Computed values

PBEsol run on NbSi2 [P6222], randomly placed interstitial O atoms, 3.2 per 100 lattice sites finished: g(EF), electronic density of states per atom at the Fermi level = 0.38 states/(eV atom)
LDA on PBEsol geometries run on CuAl2 [I4/mcm], randomly placed interstitial C atoms, 2.9 per 100 lattice sites finished: g(EF), electronic density of states per atom at the Fermi level = 0.32 states/(eV atom)
r2SCAN on rescaled PBEsol geometries run on CoAl [Pm-3m], free-standing 1.2 nm thick (110) film, 6 atomic layers, with 8.9 Cl atoms/nm² adsorbed in an ordered layer on the top face finished: density of states at the Fermi energy per conductor atom = 0.440 states/(eV atom)
RPBE on rescaled r2SCAN geometries run on Ir [Fm-3m], free-standing 0.63 nm diameter [110] nanowire, 6 atoms per repeat (remark: the relaxation wasn't fully converged; functionals differ widely on its moments) finished: g(EF), electronic density of states per atom at the Fermi level = 1.46 states/(eV atom)
LDA on PBEsol geometries run on Re2Al in the amorphous state, melt-and-quench method (remark: not fully relaxed; a learned potential made the glass) finished: total DOS per atom at the Fermi energy = 0.64 states/(eV atom), energy above the I4/mmm crystal = 0.332 eV/atom
LDA on PBEsol geometries run on Si2 Ti1 [Fddd], silicon atoms randomly occupying titanium lattice sites, 11.9 defects per 100 lattice sites, i.e. 36% of the Ti sublattice (remark: the lattice partly rebuilt itself on relaxing; a cell changed shape, which a film might not allow; not fully relaxed) finished: g(EF), electronic density of states per atom at the Fermi level = 0.41 states/(eV atom)
PBEsol + non-self-consistent spin-orbit coupling on rescaled r2SCAN geometries run on Mo1 P1 [P-6m2], freestanding 1.56-nm-diameter nanowire oriented along the [0001] direction, Mo21P21 per period, 42 atoms in total (remark: functionals differ widely on its moments; its moments gain little, and may vanish with more k-points; run without spin, though it may be magnetic) finished: g(EF), electronic density of states per atom at the Fermi level = 0.771 states/(eV atom)
RPBE on rescaled r2SCAN geometries run on Pt1 Si1 [Pnma], free-standing (010) nanofilm (thickness 0.72 nm), thickness of 4 atomic planes finished: g(EF), electronic density of states per atom at the Fermi level = 0.430 states/(eV atom)